Calculated properties

Task: estimate the r2SCAN result for C15H10O6Zn [No. 13].
Answer: r2SCAN gap without the coupling 2.73 eV

Q: What does r2SCAN give for Rb3CeAc3O8 [No. 166]?
A: The r2SCAN gap without the coupling is 2.57 eV.

Task: estimate the r2SCAN result for BiMg2O2(AsO4) [No. 63].
Answer: r2SCAN gap without the coupling 4.08 eV

Task: estimate the r2SCAN result for CaAgP [No. 11].
Answer: r2SCAN gap without the coupling 0.27 eV

Q: What does r2SCAN give for CsICl2 [No. 166]?
A: The r2SCAN gap without the coupling is 2.77 eV.

Task: estimate the r2SCAN result for Li8ThO6 [No. 148].
Answer: r2SCAN gap without the coupling 5.12 eV

Q: What does r2SCAN give for K2AuSb [Cmcm]?
A: The r2SCAN gap without the coupling is 1.22 eV.

Q: What does r2SCAN give for YSe2 [No. 71]?
A: The r2SCAN gap without the coupling is 0.40 eV.

Task: estimate the r2SCAN result for Nb9O21(PO4) [C2].
Answer: r2SCAN gap without the coupling 2.72 eV

Task: estimate the r2SCAN result for Al17O21N3 [P1].
Answer: r2SCAN gap without the coupling 4.98 eV

Q: What does r2SCAN give for Ba2YBiO6 [No. 148]?
A: The r2SCAN gap without the coupling is 2.75 eV.

Q: What does r2SCAN give for GeCPH6Cl3 [No. 1]?
A: The r2SCAN gap without the coupling is 3.47 eV.